Relaxed structures from a DFT study of the reaction SiH3CH3* → CH3* + SiH3* on Si-terminated tetragonal MoSi2(112) precovered with 4.0 N(CH3)2 per nm²

They can include metastable forms and reference structures, such as a clean host or a free molecule. Learned potentials proposed many of the starting structures, and made any amorphous part.

A slab (C10H30Mo24N5Si60), relaxed in rev-vdW-DF2 with the first 48 atoms held:
129
Lattice="12.8556 0 0 -3.222 9.6417 0 0 0 27.5" pbc="T T F"
Si 3.178 3.18 6
Si 9.606 3.18 6
Si -0.039 6.394 6
Si 6.389 6.394 6
Si 3.172 9.608 6
Si 9.6 9.608 6
Si 5.609 2.397 6.673
Si 12.036 2.397 6.673
Si 2.392 5.611 6.673
Si 8.82 5.611 6.673
Si -0.825 8.825 6.673
Si 5.603 8.825 6.673
Mo 1.581 1.583 7.321
Mo 8.009 1.583 7.321
Mo 4.793 4.797 7.321
Mo 11.22 4.797 7.321
Mo 1.576 8.011 7.321
Mo 8.004 8.011 7.321
Si 3.982 0.769 7.968
Si 10.41 0.769 7.968
Si 0.765 3.983 7.968
Si 7.193 3.983 7.968
Si 3.977 7.197 7.968
Si 10.404 7.197 7.968
Si 3.196 3.199 8.641
Si 9.624 3.199 8.641
Si -0.02 6.413 8.641
Si 6.407 6.413 8.641
Si 3.191 9.627 8.641
Si 9.619 9.627 8.641
Mo 5.597 2.385 9.289
Mo 12.024 2.385 9.289
Mo 2.38 5.599 9.289
Mo 8.808 5.599 9.289
Mo -0.836 8.813 9.289
Mo 5.591 8.813 9.289
Si 1.57 1.571 9.937
Si 7.997 1.571 9.937
Si 4.781 4.785 9.937
Si 11.209 4.785 9.937
Si 1.564 7.999 9.937
Si 7.992 7.999 9.937
Si 4 0.787 10.609
Si 10.428 0.787 10.609
Si 0.784 4.001 10.609
Si 7.212 4.001 10.609
Si 3.995 7.215 10.609
Si 10.423 7.215 10.609
Mo -0.022 6.412 11.244
Mo 6.407 6.417 11.249
Mo 9.61 9.628 11.244
Mo 3.195 3.203 11.26
Mo 9.628 3.192 11.26
Mo 3.189 9.627 11.256
Si 5.612 8.833 11.841
Si 5.615 2.397 11.874
Si 12.049 2.4 11.869
Si 2.396 5.614 11.866
Si 8.834 5.608 11.874
Si -0.814 8.834 11.863
Si 7.991 1.603 12.749
Si 4.78 4.801 12.749
Si 8.008 8.018 12.711
Si 1.556 1.573 12.781
Si 11.207 4.798 12.764
Si 1.559 8.004 12.766
Mo 3.994 0.793 13.13
Mo 0.794 4.019 13.146
Mo 7.215 4.014 13.123
Mo -2.418 7.234 13.128
Mo 4.01 7.23 13.147
Mo 10.446 0.801 13.159
Si 3.124 3.183 13.843
Si -0.095 6.402 13.823
Si 6.367 6.395 13.817
Si 9.571 9.602 13.831
Si 6.318 0.011 13.851
Si 9.565 3.213 13.853
Si 5.525 8.976 14.277
Si -0.845 2.558 14.491
Si 5.462 2.681 14.484
Si 2.302 5.828 14.487
Si 8.71 5.878 14.482
Si -0.849 8.966 14.486
H 7.568 1.923 16.129
N 12.069 2.341 16.225
N 5.608 2.686 16.228
N 8.712 5.826 16.236
N 2.299 5.952 16.227
N -0.827 8.918 16.223
H 4.126 0.463 16.339
H 1.237 2.921 16.314
H 10.697 5.114 16.302
H 4.208 6.832 16.29
H 10.108 1.597 16.434
H -2.581 7.759 16.412
H 0.379 5.122 16.495
H 3.723 3.547 16.611
H 6.78 6.604 16.554
C 11.081 1.553 16.942
C 6.768 2.092 16.867
C 0.508 2.334 16.892
C 9.77 5.077 16.895
C 3.348 6.653 16.949
H 11.375 0.483 17.006
H 0.903 1.304 16.98
H 9.5 4.009 17.027
C 7.496 5.915 17.026
C -1.793 8.204 17.035
C 0.225 9.543 16.998
C 1.166 5.628 17.073
C 4.609 3.182 17.154
H 6.996 4.934 17.15
H 6.52 1.116 17.336
H 2.994 7.633 17.33
H 0.736 6.544 17.521
H -1.308 7.395 17.613
H 0.82 8.79 17.554
H 3.02 0.597 17.746
H 7.17 2.752 17.659
H 5.007 4.026 17.75
H 3.686 6.057 17.818
H -2.272 8.887 17.766
H 4.286 2.4 17.867
H 0.425 2.762 17.907
H 1.47 4.964 17.904
H 9.979 5.502 17.894
H 10.963 1.937 17.971
H 7.732 6.313 18.03
